- (10-10) surface of β-phase Si₃N₄, originally clean, then O-substituted (2 N replaced by 3 O, 0.8 per nm²), recoil ejection of O from the surface, kick along the outward normal to the O atom, which has 2 O-Si bonds to the surface and is outermost, 1.32 nm² cell at 0 K: r2SCAN mean O–Si anchoring bond length, pre-kick 1.72 Å, net atomic charge from Bader analysis of the O atom about to be kicked -1.57 e, average Bader charge on the bonded Si neighbours prior to recoil 3.06 e